Formula	System	Functional	Remark	²H C_Q [MHz]	Asymmetry ηQ of the quadrupole coupling tensor
amorphous InGaZnO4 quenched at 3 K/ps	H atom (of a hydroxyl; nearest O at 1.001 and 1.71 Å; its O has Ga at 2.04 Å (which has 5 O), Zn at 2.16 Å (5 O), In at 2.18 Å (6 O)) at interstitial H (charge +1; as a hydroxyl; nearest metals Zn at 2.3 Å, Ga at 2.4 Å, Zn at 2.4 Å, In at 2.6 Å and Zn at 2.7 Å)	r2SCAN meta-GGA	such values missed their lab check, which had only other elements; a learned potential made the glass	0.190	0.03